Calculated properties

| crystal | case | method | remark | lowest-energy charge state throughout the 4H-SiC gap [e] |
|---|---|---|---|---|
| O vacancy near the interface of SiO₂ on the polar faces of 4H-SiC | 0.7 Å into the amorphous SiO2 from interface 2, the C face, (000-1), of 4H-SiC against SiO2, at a site bonded to 1 C + 1 Si | HSE06 | one site in one model; shallow levels aren't counted | 0.00 |